Computed values

formula  system  method  remark  initial-state Hf 4f binding-energy shift caused by the defect (one atom 3.2 Å from the defect's centre) [eV]  initial-state O 1s binding-energy shift caused by the defect (one atom 3.5 Å from the defect's centre, the lower in value of 2 sorts there) [eV]  initial-state O 1s binding-energy shift caused by the defect (one atom 3.5 Å from the defect's centre, the higher in value of 2 sorts there) [eV]  initial-state O 1s binding-energy shift caused by the defect (one atom 3.7 Å from the defect's centre) [eV]  initial-state Al 2p binding-energy shift caused by the defect (one atom 3.9 Å from the defect's centre) [eV]
amorphous HfO2 on amorphous Al2O3  O vacancy (charge 0; 0.5 Å into the amorphous HfO2 from the interface; nearest its centre are Hf at 1.8 Å, Al at 1.8 Å and O at 2.2 Å) in a stack  PBEsol on HSE06 geometries  atoms' shifts narrowly missed their lab check; one small model of the interface  0.12  -0.06  0.02  0.00  -0.05